formula & space group & case & method & theoretical E$_{g}$ [eV] \\
\hline
Cd$_{2}$PtZn & P4/mmm, no. 123 & -3.6% equibiaxial strain in (001), other strain components zero & DFT-PBE & 0.00 \\
MgAl$_{2}$SiO$_{6}$ & P$\bar{3}$m1, no. 164 & - & r²SCAN0 & 4.36 \\
LuGaSn & Imma & at 4.5 GPa & PBE+D3(BJ) & 0.00 \\
TiMoSe$_{4}$ & P$\bar{6}$m2, no. 187 & in the unit cell of WMoSe$_{4}$ & DFT (LDA) & 0.00 \\